Computed values

compound & symmetry & case & functional & result \\
\hline
4H-carborundum & - & carbon–oxygen defect pair (C_Si–O_C), 4H polytype, charge 0, Cs symmetry, atom: the defect's C, with 3 C as neighbours & HSE06 at r2SCAN's lattice & Einstein frequency along the stiffest axis (all other atoms fixed) 787 1/cm \\
m-hafnium(IV) oxide & - & carbon–carbon defect pair (C_O–C_O), charge 0, at a 4-fold site of O and a 3-fold site of O, C1 symmetry, atom: one of the defect's two C, with 1 C, 4 Hf and 1 O as neighbours & DFT (r2SCAN) & Einstein frequency along the stiffest axis (all other atoms fixed) 958 1/cm; Einstein wavenumber along the intermediate principal axis (all other atoms fixed) 759 1/cm; Einstein wavenumber along the softest principal axis (all other atoms fixed) 486 1/cm \\
beta-Si3N4 & P63/m & Hf on Si's site next to interstitial O, charge -2, C1 but nearly Cs symmetry, atom: the defect's O, with 1 Si and 1 Hf as neighbours & HSE06 at r2SCAN's lattice & Einstein frequency along the stiffest axis (all other atoms fixed) 828 1/cm \\
α-quartz silicon(IV) oxide & - & phosphorus–tin defect pair (P_Si–Sn_Si), charge +1, C1 symmetry, atom: the defect's P, with 4 O as neighbours & DFT (r2SCAN) & Einstein frequency along the stiffest axis (all other atoms fixed) 776 1/cm; Einstein wavenumber along the intermediate principal axis (all other atoms fixed) 758 1/cm; Einstein wavenumber along the softest principal axis (all other atoms fixed) 739 1/cm \\
diamond cubic elemental silicon & Fd-3m & germanium–carbon defect pair (Ge_Si–C_i), charge -1, Cs symmetry, atom: the defect's C, with 3 Si as neighbours & DFT (r2SCAN) & Einstein frequency along the stiffest axis (all other atoms fixed) 910 1/cm; Einstein wavenumber along the intermediate principal axis (all other atoms fixed) 757 1/cm; Einstein wavenumber along the softest principal axis (all other atoms fixed) 210 1/cm \\
HfZrO4 & Pc & C on O's site, polar orthorhombic phase, Hf and Zr in alternate (001) planes, charge +2, at a 4-fold site of O, C1 symmetry, atom: the defect's C, with 2 O, 1 Hf and 2 Zr as neighbours & DFT (r2SCAN) & Einstein frequency along the stiffest axis (all other atoms fixed) 783 1/cm; Einstein wavenumber along the intermediate principal axis (all other atoms fixed) 712 1/cm; Einstein wavenumber along the softest principal axis (all other atoms fixed) 492 1/cm \\